At the DFT (r2SCAN) level, monoclinic K$_2$HAsO$_4$·6H$_2$O (Cc) shows an electrons per atom (filled shells, K 3p) of 6.0, a band centre from the valence band top (filled shells, K 3p) of -10.52 eV, an electrons per atom (filled shells, H 1s) of 0.4, a band centre from the valence band top (filled shells, H 1s) of -6.07 eV, an electrons per atom (filled shells, As 4s) of 0.5 and a band centre from the valence band top (filled shells, As 4s) of -7.91 eV.
According to DFT (r2SCAN), orthorhombic Cs$_3$AsO$_4$ (Pnma) has an energy above hull of 0.0 meV/atom, a cohesive energy of 3.89 eV/atom and a density of 4.74 g/cm³.
According to r2SCAN shifted to the HSE06 gap, monoclinic PrP$_5$O$_{14}$ (P2$_1$/c) (remark: 4f levels left out) has an onset of direct absorption at 1 per μm of 8.08 eV, a theoretical onset above band gap of 0.54 eV, an onset of direct absorption at 10 per μm of 8.54 eV, a direct absorption at 589 nm of 0.00 per μm and an efficiency of an ideal solar cell 0.5 μm thick by direct absorption of 0.0 %.
At the DFT (r2SCAN) level, tetragonal Al$_3$RhSr (P4/nmm) shows a unscreened plasma energy of free electrons of 3.11 eV, a least unscreened plasma energy over polarisations of 2.38 eV, a lowest plasmon of 14.19 eV, a plasmonic quality −ε1/ε2 at 633 nm of 0.07, a sunlight absorbed by an opaque piece of 44 % and a daylight through a 10 nm film of 24 %.
At the DFT (r2SCAN) level, ZrS2 (P21/m) shows an electron density of states mass of 0.74 m_e, an effective density of conduction states at 300 K of 1.6e+19 per cm³, a distance to the next conduction band of 0.41 eV, a hole mass of 0.73 m_e, a hole density of states mass of 1.4 m_e and an effective density of valence states at 300 K of 4e+19 per cm³.
At the r2SCAN+U level, triclinic CrPb$_2$F$_6$ (P$\bar{1}$) shows an electron mass (at 21° from the normal to the ac plane) of 1.1 m_e, an electron mass (at 15° from the normal to the bc plane) of 1.2 m_e and an electron mass (at 14° from c) of 2.2 m_e.
According to r2SCAN+U, triclinic V$_9$NiO$_{15}$ (P$\bar{1}$) has a states at the Fermi level per eV per atom of its element (Ni 3d) of 0.040, a states at the Fermi level per eV per atom of its element (V 3d) of 0.43 and a states at the Fermi level per eV per atom of its element (O 2p) of 0.077.
According to r2SCAN+U shifted to the HSE06 gap, LaCrSnO6 (P-31c) has a refractive index at long wavelengths of 2.33, an electronic permittivity of 5.43, a refractive index at 589 nm of 3.23, a birefringence at long wavelengths of 0.038, a birefringence at 589 nm of 0.267 and an onset of direct absorption at 1 per μm of 2.08 eV.